Relaxed structures from a DFT study of these cases:
- an As vacancy with added H near the interface of Al2O3 on Ga-terminated GaAs(001)
- an As vacancy near the interface of Al2O3 on Ga-terminated GaAs(001)

They can include metastable forms and reference structures, such as a clean host or a free molecule. Learned potentials proposed many of the starting structures, and made any amorphous part.

A periodic cell (Al56As47Ga56H3O95, charge +3, net moment 1 μB), relaxed in r2SCAN:
257
Lattice="11.3358 0 0 0 11.3358 0 -0.0466 0.1965 31.2178" pbc="T T T"
Ga 8.681 8.713 0.186
Ga 8.176 2.754 0.289
O 1.77 4.126 0.271
Ga 2.588 8.838 0.26
Ga 0.145 11.275 0.333
Ga 5.802 5.528 0.359
Ga 5.283 0.491 0.508
Ga 2.89 2.927 0.989
As 9.828 4.311 1.418
As 1.275 7.171 1.504
As 7.076 7.294 1.514
As 4.116 10.079 1.732
As 9.908 10.085 1.763
As 1.356 1.363 1.927
As 6.975 1.481 1.908
As 4.382 4.464 1.989
Ga 8.473 5.771 2.934
Ga 11.243 2.994 3.009
Ga 5.631 8.636 3.027
Ga 2.711 5.871 3.063
Ga 11.314 8.566 3.068
Ga 8.471 0.074 3.22
Ga 2.801 0.046 3.312
Ga 5.72 2.998 3.356
As 9.868 1.597 4.538
As 1.345 4.38 4.48
As 9.863 7.163 4.468
As 4.186 7.256 4.496
As 4.218 1.543 4.637
As 7.151 4.471 4.597
As 1.337 9.964 4.605
As 7.021 9.995 4.562
Ga 11.281 0.14 5.94
Ga 5.616 5.839 5.932
Ga 11.285 5.791 5.916
Ga 8.471 8.579 5.933
Ga 5.649 0.122 5.999
Ga 2.756 2.983 5.96
Ga 8.497 3.001 5.993
Ga 2.808 8.623 5.988
As 1.36 1.545 7.394
As 7.06 1.578 7.388
As 4.206 4.394 7.363
As 9.901 4.404 7.406
As 1.372 7.2 7.366
As 7.035 7.224 7.397
As 9.88 10.04 7.359
As 4.21 10.058 7.4
Ga 2.802 0.141 8.81
Ga 8.484 0.149 8.76
Ga 5.616 2.976 8.799
Ga 11.282 2.967 8.805
Ga 2.788 5.802 8.772
Ga 8.468 5.814 8.802
Ga -0.01 8.649 8.785
Ga 5.624 8.656 8.802
As 9.875 1.54 10.229
As 1.37 4.401 10.191
As 7.03 4.413 10.228
As 4.178 7.243 10.21
As 9.907 7.241 10.218
As 7.048 10.103 10.18
As 4.209 1.547 10.259
As 1.42 10.046 10.263
Ga -0.003 0.152 11.634
Ga 8.418 2.949 11.614
Ga 2.748 2.991 11.6
Ga 0.005 5.827 11.632
Ga 5.587 5.849 11.606
Ga 8.509 8.745 11.552
Ga 5.691 0.148 11.665
Ga 2.796 8.592 11.716
As 7.095 7.298 12.948
As 4.141 4.446 13.009
As 9.89 4.378 12.958
As 9.896 10.085 13.024
As 1.406 1.579 13.069
As 7.014 1.596 13.122
As 4.314 9.989 13.14
As 1.385 7.195 13.204
Ga 8.462 5.781 14.318
Ga 5.467 3.035 14.44
Ga 11.284 3.046 14.443
Ga 8.454 0.115 14.462
Ga 2.925 0.227 14.475
Ga 11.13 8.575 14.495
Ga 2.732 5.639 14.594
As 5.877 8.617 14.637
As 1.314 10.168 15.636
As 6.774 4.683 15.678
As 9.761 1.713 15.802
As 9.678 7.127 15.919
As 4.072 1.724 16.021
H 3.873 6.337 15.967
As 1.283 4.361 16.055
Ga 7.266 10.139 16.07
Ga 5.496 6.742 16.377
Ga 8.063 3.093 16.94
Ga 0.01 0.353 17.013
Ga 5.811 0.414 17.167
Ga -0.001 6.033 17.369
Ga 7.987 8.285 17.513
Ga 2.333 2.732 17.644
Ga 1.979 9.109 17.637
O 6.892 1.871 17.884
O 0.658 7.793 17.946
O 6.289 7.386 17.997
O 3.722 8.47 18.084
O 1.183 1.283 18.216
H 3.559 7.573 18.412
O 11.064 10.447 18.419
O 8.63 3.78 18.514
O 4.74 11.124 18.625
O 11.215 5.085 18.948
Al 10.848 8.762 18.89
O 2.889 3.883 18.991
O 9.234 8.031 18.968
O 2.172 10.094 19.264
Al 7.511 2.38 19.51
Al 3.906 9.754 19.586
Al 0.972 11.392 19.613
Al 10.012 3.839 19.686
Al 5.858 7.528 19.815
Al 5.199 0.685 20.053
O 6.349 3.705 20.112
Al 4.381 3.954 20.146
Al 1.345 4.742 20.146
O 4.854 5.907 20.089
O 9.152 2.223 20.208
O 6.905 0.714 20.272
O 0.35 3.147 20.341
O 1.857 6.593 20.266
O 7.348 6.767 20.434
O 6.252 9.28 20.384
O 11.262 8.594 20.613
O 4.328 2.118 20.654
Al 8.817 7.667 20.711
O 4.145 8.256 20.705
O 10.852 11.264 20.8
O 9.067 4.792 20.933
Al 7.284 5.054 20.854
O 1.81 0.89 21.029
Al 3.448 6.544 21.006
O 4.238 10.873 21.087
Al 7.375 10.505 21.224
O 3.047 4.615 21.297
O 8.746 9.331 21.275
Al 9.724 1.142 21.379
Al 0.53 7.049 21.42
Al 0.894 2.239 21.719
O 0.324 5.256 21.673
Al 10.413 9.793 21.677
Al 3.379 1.078 21.785
O 9.882 7.059 22.071
Al 5.05 9.276 22.128
O 8.536 0.279 22.231
O 6.748 5.16 22.54
Al 10.011 5.199 22.454
O 10.748 1.875 22.627
O 3.565 6.64 22.823
O 6.44 10.332 22.812
O 2.152 2.724 22.866
O 6.046 7.861 22.949
O 1.025 7.656 23.013
Al 2.931 4.412 23.067
O 6.658 2.097 23.276
Al 5.374 6.182 23.319
O 4.017 0.774 23.388
O 9.012 3.83 23.378
O 3.664 9.372 23.384
O 10.778 9.696 23.377
Al 7.225 3.769 23.564
O 4.59 4.414 23.598
Al 7.654 0.343 23.783
Al 2.61 7.914 23.802
Al 10.644 7.565 23.889
Al 9.841 2.434 24.058
O 10.665 5.774 24.061
Al 7.124 8.848 24.062
O 1.52 0.652 24.293
Al 5.319 1.565 24.276
Al 3.103 10.847 24.401
O 8.249 10.159 24.532
Al 0.418 10.634 24.529
O 2.021 4.421 24.602
Al 1.539 2.543 24.673
O 8.802 7.783 24.683
O 8.761 1.361 24.868
O 11.161 3.053 25.004
O 1.823 9.616 24.982
O 5.281 6.295 25.059
O 6.426 0.48 25.221
O 6.773 4.191 25.192
Al 4.972 4.444 25.394
O 4.602 2.626 25.454
Al 10.867 4.773 25.461
O 2.335 7.149 25.468
Al 9.482 9.375 25.512
O 11.045 8.162 25.592
O 6.088 8.944 25.584
O 10.626 10.76 25.856
O 4 11.361 25.882
Al 2.246 5.441 26.067
Al 5.838 7.327 26.338
Al 1.357 8.429 26.257
O 2.02 2.272 26.413
O 9.376 5.119 26.356
Al 5.658 10.506 26.385
Al 7.796 1.139 26.459
Al 8.946 7.083 26.532
Al 3.695 1.688 26.598
Al 7.582 4.558 26.746
O 3.771 4.848 26.66
O 0.625 5.225 26.78
O 7.318 6.494 26.81
O 7.928 2.776 27.059
O 8.867 8.9 27.099
O 4.613 7.226 27.591
Al 10.545 11.079 27.59
O 6.696 11.468 27.622
O 9.083 0.681 27.83
Al 0.862 2.291 27.824
O 6.054 4.516 27.845
O 2.096 9.01 27.767
O 4.825 9.83 27.848
O 10.676 3.16 28.023
O 9.925 6.908 28.024
O 0.705 0.546 28.059
Al 10.386 5.17 28.15
O 4.359 1.646 28.203
Al 4.516 5.534 28.285
Al 3.75 8.523 28.412
Al 9.015 2.652 28.459
O 11.014 9.683 28.533
O 8.628 4.509 28.781
Al 9.654 8.543 28.788
Al 4.83 11.289 28.801
Al 1.43 10.345 28.947
O 1.878 2.846 29.149
O 3.008 5.419 29.09
Al 7.699 11.45 29.243
Al 6.953 4.862 29.332
O 3.031 11.29 29.322
Al 3.158 1.722 29.542
O 0.095 5.349 29.619
O 8.432 9.837 29.73
Al 1.72 4.594 29.809
O 5.677 6.037 29.762
O 8.285 1.849 29.907
O 3.528 8.501 30.092
O 6.016 11.446 30.104
H 10.784 0.98 30.421
O 9.794 7.731 30.501
O 1.178 10.148 30.734
O 6.919 4.247 30.974
O 3.967 1.993 31.062
Ga 10.868 6.273 31.17

A periodic cell (Al56As47Ga56H3O95, charge +4), relaxed in r2SCAN:
257
Lattice="11.3358 0 0 0 11.3358 0 -0.0466 0.1965 31.2178" pbc="T T T"
Ga 8.642 8.695 0.178
Ga 8.162 2.724 0.265
O 1.766 4.12 0.291
Ga 2.555 8.814 0.268
Ga 0.106 11.245 0.323
Ga 5.776 5.467 0.352
Ga 5.271 0.46 0.511
Ga 2.866 2.901 1.011
As 9.802 4.277 1.392
As 1.248 7.135 1.483
As 7.045 7.25 1.476
As 4.096 10.049 1.715
As 9.881 10.049 1.749
As 1.325 1.325 1.908
As 6.971 1.446 1.884
As 4.37 4.427 1.992
Ga 8.447 5.73 2.894
Ga 11.216 2.957 2.971
Ga 2.684 5.833 3.025
Ga 11.289 8.524 3.036
Ga 5.599 8.589 2.981
Ga 8.449 0.034 3.193
Ga 5.713 2.948 3.33
Ga 2.778 11.342 3.282
As 1.326 4.333 4.434
As 9.845 7.11 4.424
As 4.162 7.213 4.45
As 9.852 1.553 4.498
As 6.994 9.939 4.51
As 4.204 1.495 4.597
As 7.143 4.425 4.557
As 1.321 9.912 4.565
Ga 5.629 0.06 5.934
Ga 11.267 0.088 5.87
Ga 2.74 2.936 5.893
Ga 8.487 2.953 5.939
Ga 11.271 5.738 5.856
Ga 5.593 5.788 5.85
Ga 8.444 8.522 5.859
Ga 2.785 8.565 5.934
As 1.348 1.488 7.32
As 7.051 1.51 7.316
As 4.196 4.35 7.285
As 1.356 7.138 7.318
As 7.013 7.158 7.319
As 4.194 9.995 7.342
As 9.862 9.977 7.273
As 9.897 4.348 7.353
Ga 2.775 0.074 8.713
Ga 8.486 0.082 8.663
Ga 5.6 2.914 8.678
Ga 11.288 2.908 8.721
Ga 2.791 5.742 8.696
Ga 8.451 5.76 8.705
Ga 5.613 8.582 8.709
Ga 11.28 8.579 8.689
As 4.201 1.488 10.128
As 9.881 1.461 10.146
As 1.381 4.325 10.111
As 7.036 4.32 10.114
As 4.182 7.186 10.14
As 9.865 7.182 10.147
As 7.076 10.008 10.082
As 1.358 9.984 10.158
Ga 5.665 11.389 11.447
Ga 2.756 2.89 11.491
Ga 8.455 2.895 11.493
Ga 11.308 5.743 11.486
Ga 5.634 5.771 11.466
Ga 8.467 8.645 11.511
Ga -0.014 0.089 11.564
Ga 2.736 8.546 11.573
As 4.166 4.361 12.825
As 9.934 4.272 12.882
As 7.101 7.184 12.924
As 4.253 10.028 12.923
As 1.394 1.506 13.016
As 6.979 1.493 12.96
As 1.298 7.118 13.036
As 9.908 9.983 13.054
Ga 5.33 8.265 14.131
Ga 8.729 0.401 14.183
Ga 5.532 2.997 14.234
Ga 8.604 5.755 14.216
Ga 2.747 5.617 14.319
Ga 2.886 0.099 14.351
Ga 11.303 2.944 14.406
Ga 0.011 8.61 14.524
As 7.028 4.438 15.455
As 4.022 1.813 15.785
As 4.097 7.019 15.78
As 1.669 9.939 15.795
As 1.407 4.259 15.915
As 9.857 7.016 15.881
As 9.893 1.558 15.973
Ga 8.332 3.218 16.983
Ga 5.631 5.634 17.012
Ga 0.262 11.44 17.008
Ga 5.645 1.107 17.288
Ga 0.296 5.949 17.254
Ga 2.806 8.299 17.429
Ga 2.284 2.785 17.692
H 4.96 4.57 17.937
Ga 8.576 6.5 17.889
O 1.05 7.634 17.891
O 7.076 2.111 17.956
O 6.728 6.852 17.988
O 1.277 1.229 18.219
O 8.891 4.538 18.241
O 11.278 10.283 18.453
O 4.761 0.211 18.58
O 4.269 8.367 18.621
H 2.893 10.86 18.552
O 0.068 5.133 18.9
Al 11.201 8.565 18.877
O 2.823 3.918 19.059
O 9.655 7.561 19.071
O 2.499 10.279 19.232
Al 5.862 7.563 19.486
Al 7.356 2.379 19.705
Al 10.079 4.091 19.675
Al 1.006 11.377 19.652
Al 4.168 9.644 19.909
O 9.089 2.453 20.03
O 6.088 9.353 20.137
Al 5.092 0.829 20.167
O 6.381 3.816 20.151
Al 4.344 4.085 20.177
Al 1.406 4.833 20.191
O 4.898 6.038 20.213
O 6.821 0.787 20.295
O 0.312 3.232 20.361
O 1.913 6.689 20.369
O 7.338 6.931 20.441
Al 8.906 7.65 20.719
O 0.07 8.709 20.654
O 10.786 11.391 20.659
O 4.303 2.284 20.779
O 9.039 4.982 20.904
Al 7.209 5.231 20.909
O 8.74 9.376 21.02
O 1.779 0.92 21.065
Al 3.494 6.699 21.14
Al 7.288 10.468 21.113
Al 9.662 1.279 21.229
O 3.969 8.441 21.24
O 4.218 11.031 21.16
O 3.055 4.706 21.353
Al 0.589 7.15 21.493
O 0.276 5.357 21.638
Al 10.363 9.919 21.583
Al 0.856 2.286 21.709
Al 3.311 1.218 21.913
O 8.53 0.3 22.092
O 9.902 7.178 22.155
O 10.674 1.928 22.542
Al 9.994 5.265 22.468
Al 5.004 9.249 22.502
O 6.734 5.231 22.592
O 6.408 10.389 22.696
O 2.16 2.746 22.847
O 3.553 6.595 22.995
Al 2.972 4.482 23.128
O 1.048 7.691 23.11
O 6.068 7.866 23.118
O 6.63 2.124 23.254
O 8.986 3.857 23.315
O 10.782 9.803 23.278
Al 5.368 6.169 23.447
O 3.967 0.813 23.497
Al 7.197 3.791 23.566
Al 7.642 0.267 23.691
O 4.62 4.396 23.697
O 3.702 9.387 23.728
Al 10.662 7.576 23.906
Al 2.614 7.91 23.94
Al 9.798 2.441 24.006
O 10.663 5.785 24.07
O 1.469 0.704 24.311
Al 5.338 1.572 24.31
Al 7.221 8.66 24.251
O 8.266 10.079 24.44
Al 0.356 10.684 24.509
O 1.989 4.438 24.616
Al 3.042 10.907 24.554
Al 1.52 2.568 24.685
O 8.737 1.319 24.782
O 8.764 7.715 24.757
O 11.124 3.051 24.961
O 1.732 9.698 25.089
O 6.43 0.411 25.17
O 6.825 4.229 25.198
O 5.298 6.287 25.179
Al 5.03 4.43 25.521
Al 10.853 4.762 25.456
O 4.707 2.618 25.552
O 2.276 7.172 25.574
O 11.001 8.203 25.587
Al 9.47 9.375 25.552
O 6.144 8.914 25.697
O 10.562 10.787 25.844
O 3.989 11.399 25.989
Al 2.211 5.44 26.116
Al 1.295 8.478 26.327
Al 7.791 1.111 26.407
O 2.026 2.303 26.422
O 9.373 5.129 26.351
Al 5.646 10.499 26.42
Al 5.846 7.314 26.466
Al 8.94 7.062 26.579
Al 3.711 1.739 26.661
O 3.723 4.818 26.686
Al 7.613 4.543 26.775
O 0.59 5.192 26.795
O 7.326 6.483 26.922
O 7.928 2.745 27.003
O 8.841 8.888 27.117
O 4.572 7.21 27.646
Al 10.537 11.095 27.582
O 6.696 11.469 27.595
O 9.072 0.68 27.807
Al 0.853 2.295 27.83
O 5.993 4.486 27.779
O 2.08 9.014 27.823
O 4.811 9.817 27.884
O 0.701 0.547 28.045
O 10.653 3.146 28.011
O 9.959 6.908 28.031
Al 10.382 5.152 28.14
O 4.34 1.659 28.274
Al 4.436 5.512 28.303
Al 8.993 2.61 28.421
Al 3.727 8.517 28.456
O 11 9.681 28.499
O 8.557 4.483 28.704
Al 9.643 8.544 28.802
Al 4.772 11.278 28.832
Al 1.404 10.348 28.961
O 2.898 5.446 29.056
O 1.848 2.837 29.173
Al 7.668 11.437 29.229
Al 6.883 4.801 29.292
O 2.993 11.285 29.351
Al 3.121 1.715 29.589
O 0.037 5.3 29.639
O 8.418 9.831 29.721
Al 1.671 4.581 29.832
O 5.59 5.94 29.753
O 8.258 1.831 29.877
O 3.543 8.484 30.136
O 5.996 11.425 30.096
H 10.755 0.943 30.399
O 9.768 7.722 30.497
O 1.138 10.112 30.732
O 6.902 4.208 30.941
O 3.951 1.971 31.094
Ga 10.826 6.259 31.172

A periodic cell (Al56As47Ga56H3O95, charge +3, net moment 1 μB), relaxed in r2SCAN:
257
Lattice="11.3358 0 0 0 11.3358 0 -0.0466 0.1965 31.2178" pbc="T T T"
Ga 8.635 8.721 0.169
Ga 2.589 8.841 0.216
Ga 8.164 2.761 0.294
Ga 0.11 11.286 0.291
Ga 5.263 0.507 0.432
Ga 5.682 5.466 0.403
Ga 2.941 3.037 0.837
As 9.799 4.336 1.404
As 1.259 7.188 1.475
As 6.999 7.294 1.451
As 4.081 10.123 1.675
As 9.875 10.1 1.732
As 1.34 1.497 1.773
As 6.933 1.48 1.879
As 4.348 4.442 2.097
Ga 8.42 5.8 2.896
Ga 11.211 3.025 2.989
Ga 11.283 8.581 3.034
Ga 5.581 8.665 2.973
Ga 2.661 5.898 3.07
Ga 2.745 0.134 3.201
Ga 8.431 0.083 3.188
Ga 5.711 2.959 3.389
As 9.816 7.186 4.425
As 9.826 1.622 4.487
As 1.287 4.409 4.466
As 4.137 7.306 4.454
As 1.301 10.03 4.518
As 6.962 10.012 4.517
As 4.156 1.546 4.618
As 7.123 4.493 4.567
Ga 11.235 0.163 5.891
Ga 2.704 3.006 5.937
Ga 11.225 5.818 5.904
Ga 5.567 5.872 5.877
Ga 8.416 8.602 5.889
Ga 2.749 8.674 5.939
Ga 5.582 0.114 5.981
Ga 8.471 3.026 5.971
As 1.293 1.57 7.345
As 7.011 1.588 7.325
As 4.153 4.444 7.294
As 1.31 7.253 7.322
As 6.968 7.258 7.338
As 9.82 10.066 7.289
As 9.849 4.437 7.392
As 4.127 10.077 7.389
Ga 8.435 0.161 8.724
Ga 5.56 3.007 8.713
Ga 2.74 5.842 8.731
Ga 2.695 0.158 8.796
Ga 11.233 2.978 8.787
Ga 8.401 5.869 8.767
Ga 5.561 8.668 8.777
Ga 11.237 8.681 8.752
As 4.148 1.59 10.139
As 1.322 4.429 10.129
As 6.982 4.423 10.13
As 7.009 10.104 10.132
As 9.817 1.546 10.196
As 4.115 7.276 10.184
As 9.807 7.307 10.191
As 1.246 10.104 10.25
Ga 5.633 0.209 11.526
Ga 2.695 2.982 11.53
Ga 5.563 5.831 11.53
Ga 11.25 5.851 11.539
Ga 8.38 2.988 11.551
Ga 2.666 8.658 11.637
Ga 8.419 8.777 11.616
Ga 11.158 0.164 11.75
As 4.088 4.438 12.885
As 9.883 4.366 12.897
As 7.054 7.24 12.939
As 4.187 10.161 12.947
As 1.348 1.61 13.045
As 6.932 1.658 12.99
As 1.223 7.239 13.073
As 9.632 10.177 13.252
Ga 5.29 8.372 14.094
Ga 5.39 3.034 14.346
Ga 8.514 5.775 14.283
Ga 2.875 0.271 14.441
Ga 11.297 3.083 14.447
Ga 2.688 5.722 14.374
Ga 11.146 8.698 14.525
Ga 8.183 0.4 14.714
As 6.95 4.469 15.548
As 1.464 10.091 15.691
As 4.104 7.143 15.762
As 9.89 1.754 15.917
As 9.848 6.998 15.886
As 4.175 1.669 16.014
As 1.449 4.315 15.967
Ga 6.45 0.726 16.535
Ga 0.085 0.207 17.014
Ga 8.309 3.252 17.085
Ga 5.614 5.758 17.082
Ga 2.626 8.489 17.151
Ga 0.306 5.978 17.336
H 5.228 9.965 17.277
Ga 2.389 2.692 17.663
O 5.857 10.602 17.653
O 1.03 7.686 17.848
O 7.097 1.996 17.877
Ga 8.645 6.552 17.944
H 4.835 4.799 18.03
O 6.776 6.913 18.069
O 1.265 1.205 18.203
O 8.91 4.577 18.308
O 3.933 8.835 18.419
O 10.935 10.416 18.389
O 0.095 5.072 18.956
O 9.75 7.609 19.029
Al 0.074 8.77 18.957
O 2.812 3.846 19.064
Al 5.64 10.611 19.388
O 1.624 9.8 19.596
Al 0.895 11.422 19.625
Al 7.144 2.136 19.664
Al 10.094 3.957 19.664
Al 6.212 7.421 19.717
Al 3.245 9.373 19.921
O 8.947 2.324 20.007
O 6.829 0.382 20.084
O 6.447 3.777 20.092
O 6.355 9.173 20.128
Al 4.373 3.885 20.163
Al 1.444 4.732 20.188
O 5.039 6.206 20.317
O 4.145 10.879 20.273
O 0.278 3.097 20.389
O 1.919 6.717 20.383
O 7.666 6.761 20.497
O 4.49 2.233 20.635
Al 9.206 7.648 20.738
O 11.165 8.524 20.775
O 10.787 11.368 20.754
Al 7.423 5.044 20.918
O 1.889 0.897 20.997
O 9.199 4.74 21.007
Al 3.511 6.608 21.128
Al 9.647 1.288 21.242
O 3.9 8.421 21.235
Al 3.65 0.924 21.319
O 3.13 4.709 21.289
O 8.792 9.288 21.271
Al 7.426 10.408 21.252
Al 0.606 7.044 21.562
O 0.438 5.242 21.735
Al 10.416 9.905 21.69
Al 0.928 2.185 21.757
O 8.481 0.329 22.126
O 9.967 6.978 22.245
Al 10.114 5.122 22.53
Al 5.002 9.04 22.517
O 10.69 1.859 22.587
O 6.83 5.102 22.576
O 6.359 10.225 22.692
O 1.982 2.935 22.929
O 3.523 6.541 22.982
O 6.12 7.729 23.032
O 4.017 0.569 23.078
Al 2.884 4.529 23.122
O 6.67 2.026 23.216
O 1.044 7.64 23.175
Al 5.414 6.046 23.325
O 9.036 3.786 23.43
O 10.81 9.846 23.369
O 4.605 4.361 23.52
Al 7.252 3.683 23.572
Al 7.676 0.335 23.747
O 3.707 9.251 23.718
Al 10.673 7.45 23.966
Al 2.617 7.786 23.999
Al 5.245 1.427 24.076
Al 9.871 2.381 24.067
Al 7.253 8.677 24.122
O 10.73 5.678 24.154
O 1.549 0.711 24.275
O 8.276 10.1 24.415
Al 3.041 10.853 24.357
Al 0.409 10.73 24.554
Al 1.571 2.65 24.691
O 8.805 7.726 24.706
O 2.079 4.493 24.779
O 8.748 1.325 24.862
O 6.405 0.411 25.122
O 11.158 2.99 25.061
O 5.276 6.21 25.062
O 1.75 9.685 25.076
O 4.52 2.521 25.237
O 6.75 4.093 25.188
Al 4.949 4.33 25.297
Al 10.877 4.691 25.55
Al 9.507 9.381 25.497
O 11.008 8.156 25.626
O 6.141 8.884 25.568
O 2.309 7.137 25.68
O 4.005 11.366 25.777
O 10.588 10.796 25.873
Al 5.839 7.272 26.309
Al 1.311 8.476 26.32
Al 5.629 10.465 26.299
Al 7.75 1.131 26.431
O 2.015 2.259 26.424
O 9.353 5.081 26.396
Al 2.28 5.416 26.441
Al 3.689 1.679 26.505
O 3.888 4.664 26.65
Al 8.943 7.069 26.55
Al 7.554 4.534 26.733
O 7.319 6.465 26.788
O 0.553 5.11 26.914
O 7.907 2.752 27.063
O 8.852 8.897 27.076
O 4.657 7.209 27.591
Al 10.511 11.096 27.607
O 6.64 11.452 27.559
O 9.019 0.65 27.848
Al 0.835 2.304 27.801
O 2.073 9.035 27.82
O 4.77 9.821 27.77
O 6.081 4.506 27.851
O 0.673 0.564 28.075
O 4.363 1.655 28.11
O 10.626 3.108 28.072
O 9.89 6.899 28.054
Al 10.32 5.14 28.182
Al 4.487 5.495 28.189
O 2.678 5.639 28.433
Al 3.733 8.499 28.384
Al 8.966 2.636 28.482
O 10.988 9.689 28.526
Al 4.824 11.295 28.708
O 8.589 4.482 28.845
Al 9.627 8.552 28.78
Al 1.421 10.381 28.935
O 1.901 2.921 29.078
Al 7.669 11.436 29.204
O 3.031 11.327 29.281
Al 6.882 4.808 29.367
Al 3.172 1.762 29.456
Al 1.714 4.725 29.564
O 0.034 5.32 29.657
O 8.39 9.821 29.704
O 5.395 5.8 29.796
O 8.228 1.839 29.921
O 5.987 11.436 30.039
O 3.55 8.459 30.077
H 10.714 0.942 30.365
O 9.771 7.75 30.505
O 1.18 10.173 30.716
O 3.998 2.046 30.971
O 6.911 4.285 31.034
O 2.245 4.645 31.167
Ga 10.835 6.304 31.169
